First-principles data

P impurity at the coincidence interface of (111)-oriented Cu and (0001)-oriented Ti, one solute atom per 0.66 nm², matched at 4:3 surface cells, rotated by 30°, Ti strained by -0.6% and -0.6% by r2SCAN meta-GGA (remark: this method missed its lab check; an idealized interface, with no sites tried inside the Ti; the conductor would break within itself first) => Rice-Wang ΔW_sep per solute, solute retained on the cleaved Cu surface (< 0 embrittling) -0.28 eV, change in the Griffith work of interfacial separation due to the solute (solute on the Cu fracture surface) -0.07 J m⁻²
(2×2)-O/Ir(111), 0.25 ML in fcc hollow sites, band of the bend of CH bonded to two C and Ru (mixed with the skeletal bend at CH bonded to two C and Ru; the 6th highest in wavenumber of 6 such; 5 modes per cell) at the reacting site after the step RuCp2 → Ru(C5H5)* + C5H5*, 1.0 nm² cell by DFT (PBEsol) (remark: not checked against measurements; the product may have lower forms) => surface-normal component of the infrared intensity per cell 23 km/mol
ZrSiO4 (zirconium silicate) (I41/amd), yttrium replacing zirconium, charge -1, atom: Zr with 8 O at 2.10 to 2.34 Å, 3.6 Å from the defect by r2SCAN ΔSCF (remark: such values missed their lab check, which had only other elements) => binding-energy shift of the Zr 3d photoemission peak from its position in the defect-free material -0.30 eV, initial-state contribution to the Zr 3d core-level shift relative to the perfect crystal -0.32 eV, final-state contribution to the Zr 3d core-level shift relative to the perfect crystal 0.02 eV
amorphous oxide of In and Ga in the atomic ratio 1:5, O atom (bonded to 1 In and 2 Ga; 3.34 Å from the defect) at an O vacancy (charge 0; the missing O was bonded to 3 Ga; nearest metals Ga at 1.5 Å, Ga at 1.8 Å, Ga at 2.4 Å, Ga at 2.9 Å and In at 3.6 Å) by r2SCAN meta-GGA (remark: such values missed their lab check; a learned potential made the glass) => C_Q(¹⁷O) 5.15 MHz, electric-field-gradient (EFG) asymmetry η 0.45
α-cristobalite SiO2(101) with a single-silanol density of 4.9 nm⁻², band of the antisymmetric C-H stretch of CH3 bonded to Si (6 modes per cell) at the reacting site before the step O-SiMe3* + ZrCp(NMe2)3 → O-Zr(C5H5)(NMe2)2* + SiMe3(NMe2) (earlier: SiMe3(NMe2) binds at O-H and loses NMe2 as HNMe2), 1.6 nm² cell by DFT (PBEsol) (remark: not checked against measurements) => surface-normal component of the infrared intensity per cell 7.7 km/mol
Ni adatom (on Se face) on free-standing Janus 2H-MoSSe monolayer by HSE06 hybrid DFT => thermodynamically stable charge state with the Fermi level at mid-gap 0.00 e, most positive stable charge state 1 e, lowest thermodynamically stable charge state 0.00 e
clean h-La2O3(0001) surface, surface O atom (bonded to 2 La, and to Mo of the adsorbate; 1.0 Å above the adsorbate-free surface's top heavy atom) beside intact adsorbed MoF6, coverage 0.83 per nm² by r2SCAN ΔSCF on r2SCAN+rVV10 geometries (remark: its lab check passed, but had no case like this; partly dissociated, with a bond stretched by over 18%; at best metastable, as a reacted form is lower; a bond of the surface opens; a little less sure, as it converged slowly) => O 1s core-level binding energy (CLBE, from the surface's pre-adsorption vacuum level, aligned to one measured peak) 536.12 eV
amorphous oxide of Ga and Zn in the atomic ratio 1:2, Zn atom (neighbours O at 1.87 and 1.88 Å; nearest metal Zn at 2.59 Å; 2.51 Å from the defect) at an O vacancy holding one H (charge 0; as H on metal; the missing O was bonded to 1 Ga and 3 Zn; nearest metals Ga at 2.0 Å, Zn at 2.0 Å, Zn at 2.5 Å, Zn at 2.5 Å and Zn at 2.8 Å) by HSE06 on r2SCAN geometries (remark: not checked against measurements; a learned potential made the glass; the isotropic part lacks core polarization; this form is never the stable one in HSE06) => ⁶⁷Zn Fermi contact coupling constant 318 MHz, ⁶⁷Zn hyperfine coupling Axx (smallest-magnitude principal value) 304 MHz, principal ⁶⁷Zn hyperfine coupling constant of intermediate magnitude 310 MHz, principal ⁶⁷Zn hyperfine coupling constant of largest magnitude 339 MHz